Computed values

| Compound | Symmetry | Method | Remark | Average electron effective mass [mₑ] |
|---|---|---|---|---|
| BaCdBiF | P4/nmm | AK13 | - | 0.21 |
| Li4CuNCl2 | Immm | HSE | - | 0.51 |
| CsKSe | P4/nmm | r²SCAN | - | 0.29 |
| Hg4Zn2S3Se3 | P3m1 | MGGAC | - | 0.10 |
| In2TaAsO8 | Cmmm | GGA-PBEsol | doubtful | 0.38 |
| Sb2SiO5 | Cmc21 | HLE17 | - | 0.48 |
| W2MoS5Te | Cm | GFN1-xTB (tight binding) | doubtful | 0.86 |
| Y2InGaN4 | Amm2 | r²SCAN | - | 0.23 |
| Cs2Rb2K3NaS4 | Fmm2 | GGA-PBEsol | - | 0.30 |
| NaAg3SiSe4 | P-43m | GGA-PBEsol | - | 0.45 |
| SrCd3S4 | P4/mmm | AK13 | - | 0.25 |
| Zn4TeS3 | P63mc | GGA-PBEsol | - | 0.15 |
| InSbV2O8 | P2 | GGA-PBEsol | - | 1.58 |
| indium orthophosphate | I41/amd | r²SCAN | - | 0.36 |
| Zr3PtS4Se2Te2 | P1 | r2SCAN+D3(BJ) | - | 0.53 |
| Cd3HgZn2Te6 | P3m1 | r2SCAN+D3(BJ) | - | 0.08 |